First-principles data

rev-vdW-DF2 gives GeSi5C5Sn (P3m1) a cell length a of 3.090 Å, a lattice parameter c of 18.86 Å, a theoretical density of 4.170 g/cm^3, a mean nearest-neighbor separation of 1.970 Å, a minimum first-shell coordination distance d_min of Ge of 2.504 Å and a longest Ge bond length in the first coordination shell of 2.504 Å.
PBE+D3(BJ) predicts that Bi2Sr2MgCu2O8 (I4/mmm, No. 139) (at 6 GPa) has a cell length a of 3.650 Å, a lattice parameter c of 29.45 Å, a theoretical density of 7.386 g/cm^3, a mean nearest-neighbor separation of 2.124 Å, a minimum first-shell coordination distance d_min of Cu of 1.825 Å and a longest Cu bond length in the first coordination shell of 1.825 Å.